Simulation summary

Sc6P3Se2S [C2/m] by DFT (r2SCAN) -> electrons per atom (filled shells, Sc 3d) 1.9, band centre from the Fermi level (filled shells, Sc 3d) -3.39 eV, electrons per atom (filled shells, P 3p) 4.1, band centre from the Fermi level (filled shells, P 3p) -3.58 eV, electrons per atom (filled shells, Se 4p) 4.8, band centre from the Fermi level (filled shells, Se 4p) -4.72 eV
PrC₆N₉ [#63] by DFT (r2SCAN) -> hole mass (along c) 6.2 m_e, hole mass (along a) 7.8 m_e
C₂₄H₂₄CuN₆O₈S₂ [#2] by r²SCAN+rVV10 shifted to the HSE06 gap -> refractive index at 589 nm (at 9° from b) 1.66, refractive index at 589 nm (at 23° from a) 1.86, refractive index at 589 nm (at 23° from c) 2.66
CdAtBr [P21/m] by r²SCAN+rVV10 -> mean Bader charge (Cd) 0.92 e, mean Bader charge (At) -0.35 e, mean Bader charge (Br) -0.57 e
MgPtZn [#38] by DFT (r2SCAN) -> unscreened plasma energy of free electrons 5.96 eV, least unscreened plasma energy over polarisations 5.10 eV, lowest plasmon 15.03 eV, plasmonic quality −ε1/ε2 at 633 nm 0.66, sunlight absorbed by an opaque piece 32 %, daylight through a 10 nm film 29 %
CsYCoS3 [Cmcm] by r²SCAN+rVV10 -> electron density of states mass 4.5 m_e, effective density of conduction states at 300 K 2.4e+20 per cm³, distance to the next conduction band of its spin 0.17 eV, hole mass 1.5 m_e, hole density of states mass 2.9 m_e, effective density of valence states at 300 K 1.2e+20 per cm³
Ca₂Cu₁₇ [#166] by DFT (r2SCAN) -> volume 13.5 Å³ per atom
PtCuGa [#156] by DFT (r2SCAN) -> electrons per atom (filled shells, Ga 4p) 2.4, band centre from the Fermi level (filled shells, Ga 4p) -4.71 eV